Calculated properties

According to HSE, an ultrathin sheet of BiOBr has an E_vac − E_VBM of 7.89 eV. At the PBE+D2 level, an ultrathin sheet of GeSb2Te4 (remark: doubtful) shows an E_vac − E_VBM of 5.07 eV. According to r²SCAN, an ultrathin sheet of MoTe2 has an E_vac − E_VBM of 5.06 eV. According to PW91, an ultrathin sheet of InAsSTe2 (remark: doubtful) has an E_vac − E_VBM of 5.69 eV. According to HSE06@PBE, an ultrathin sheet of ordered WS0.5Se1.5 (uniaxial ΔL/L0 = +2% along the in-plane direction orthogonal to a shortest lattice vector) (remark: doubtful) has an E_vac − E_VBM of 5.30 eV. According to GGA-PBEsol, an ultrathin sheet of PbS has an E_vac − E_VBM of 4.41 eV. According to PBE0@PBE, an ultrathin sheet of Bi2Te2S (biaxial in-plane strain ε = +2%) has an E_vac − E_VBM of 6.31 eV. According to PBEsol+D3(BJ), an ultrathin sheet of CaSn3O4 (biaxial in-plane strain ε = +2%) (remark: doubtful) has an E_vac − E_VBM of 4.88 eV. At the HSE06@PBE level, a sheet of AgBiCl4 shows an E_vac − E_VBM of 7.38 eV. According to MS2, an ultrathin sheet of PtSSe (remark: doubtful) has an E_vac − E_VBM of 6.57 eV. According to GGA-PBE, a sheet of Bi2ScSbTe6 (remark: doubtful) has an E_vac − E_VBM of 5.49 eV. According to HSE06@PBE, an ultrathin sheet of Ga4Te2SeS (+1% uniaxial strain along the shortest lattice vector) (remark: doubtful) has an E_vac − E_VBM of 6.01 eV. At the LDA level, a sheet of Al4TeSe2S (remark: doubtful) shows an E_vac − E_VBM of 5.72 eV. At the HSE03 level, a sheet of Sn2SSe (on the lattice of Pb2SSe) (remark: doubtful: the k-points may have missed a band edge, or a crossing of bands) shows an E_vac − E_VBM of 4.69 eV. According to GGA-PBE, an ultrathin sheet of ordered Mg0.5Zn0.5Br2 has an E_vac − E_VBM of 7.16 eV. According to LDA, an ultrathin sheet of ordered W0.5Mo0.5Se2 (biaxial in-plane strain ε = +1.5%) has an E_vac − E_VBM of 5.54 eV. At the GGA-PBE level, an ultrathin sheet of ordered W0.5Mo0.5Te2 shows an E_vac − E_VBM of 4.77 eV. According to HSE03, an ultrathin sheet of MoSe2 (uniaxial ΔL/L0 = +2.4% along the in-plane direction orthogonal to a shortest lattice vector) has an E_vac − E_VBM of 5.65 eV. According to HSE, an ultrathin sheet of Mo3S5Te (remark: doubtful) has an E_vac − E_VBM of 5.60 eV. At the GGA-PBE level, an ultrathin sheet of HfSnMoS6 shows an E_vac − E_VBM of 5.82 eV. At the MS2 level, an ultrathin sheet of HfSnS2Se2 (in-plane uniaxial ε = +2%, ⊥ shortest lattice translation, other dimensions kept constant) (remark: doubtful) shows an E_vac − E_VBM of 6.28 eV. At the r²SCAN level, a sheet of In6Se5S (+1% uniaxial strain along a shortest lattice vector) shows an E_vac − E_VBM of 6.26 eV. According to LDA, an ultrathin sheet of GaTe has an E_vac − E_VBM of 5.12 eV. According to GGA-PBE, an ultrathin sheet of PbBi2Se4 (uniaxial ΔL/L0 = +3% along the in-plane direction orthogonal to a shortest lattice vector) has an E_vac − E_VBM of 5.94 eV.